Computed values

crystal; symmetry; theory; net spin moment [μB/atom]
rhombohedral LuSc3(BO3)4; R32; r²SCAN; 0.0